{"compound": "tetragonal Mn2 Sn2 U1", "space_group": "I4/mmm", "method": "LDA", "remark": "not the ground state; doubtful: it includes the strain energy of another functional's geometry", "E_form [eV per atom]": 0.45}
{"compound": "tetragonal O6 Pt1 Ta2", "space_group": "P4_2/mnm", "method": "PBEsol", "remark": "doubtful: a missing or small moment may come from starting with too little spin, or none", "calculated E_g [eV]": 0.00}